Computed values

r2SCAN run on La13Gd3O24 (space group C2) finished: calculated non-polar reference's band gap = 3.39 eV
r2SCAN run on Mg3HgS4 (space group Pmn21) finished: calculated non-polar reference's band gap = 1.33 eV
r2SCAN run on YHfF7 (space group P21) finished: calculated non-polar reference's band gap = 7.49 eV
r2SCAN run on Ca2ZnCrN4 (space group Pmn21) finished: calculated non-polar reference's band gap = 1.06 eV